DFT results

Within r2SCAN, Lu4Sb2BiAs (R3m) (R3m order with 20% unlike pairs) is found to have a density of 9.420 g/cm³ and a mean distance to the nearest neighbour of 2.975 Å.